| compound | case | method | remark | relative energy E_rel (bulk P42/mnm rutile = 0) [meV per cation] | ΔE_bulk of the parent crystal vs. rutile (P42/mnm) [meV per cation] |
|---|---|---|---|---|---|
| a free-standing (110) film of 5 cation layers cut from α-PbO2-type (Pbcn) TiO2 | indexed on a 4.5 × 5.5 × 4.9 Å cell, bare | r²SCAN+rVV10 | not checked against measurements; these methods wrongly put other TiO2 phases below rutile | 278.7 | -26.6 |